HISS gives near-interfacial H_i defect in an a-HfO2/a-In2O3 stack (on the a-In2O3 side, 1.7 Å from interface 2, bonds: 1 O at charge +1, 2 In at charge -1) (remark: one site in one model; one charge is only metastable; the same calculation in HSE06 missed its lab check) a thermodynamic transition level ε(+1/-1) relative to the valence band maximum of amorphous In2O3 of 4.41 eV.